* orthorhombic ZrPtGe<sub>2</sub>(010) surface (No. 31), 6.2 Å thick film: r²SCAN+SOC electronic density of states near the Fermi level (within about 0.2 eV) 0.528 states/eV per atom
* titanium disilicide, (010) slab, thickness t ≈ 8 Å: GGA-PBE electronic density of states near the Fermi level (within about 0.2 eV) 0.527 states/eV per atom
* trigonal In<sub>2</sub>AlAsSb<sub>2</sub> (No. 156): r²SCAN electronic density of states near the Fermi level (within about 0.2 eV) 0.031 states/eV per atom
* orthorhombic TiGeSi(110) surface (No. 22), 8.5 Å thick film: GGA-PBEsol electronic density of states near the Fermi level (within about 0.2 eV) 0.569 states/eV per atom
* orthorhombic TiTa(010) surface (No. 65), 9.2 Å thick film: GGA-PBEsol electronic density of states near the Fermi level (within about 0.2 eV) 1.789 states/eV per atom
* tetragonal ordered Zr<sub>0.5</sub>Ti<sub>0.5</sub>N(110) surface (No. 123), 8.9 Å thick film: GGA-PBE electronic density of states near the Fermi level (within about 0.2 eV) 0.450 states/eV per atom
* NiCu<sub>4</sub>, (001) slab, thickness ≈ 11 Å, indexed as {311} in the underlying cubic cell, Ag substituted for the outermost Cu: WC electronic density of states near the Fermi level (within about 0.2 eV) 0.490 states/eV per atom
* tetragonal Y<sub>2</sub>PtZn(110) surface (No. 123), 10.1 Å thick film: GGA-PBE electronic density of states near the Fermi level (within about 0.2 eV) 0.814 states/eV per atom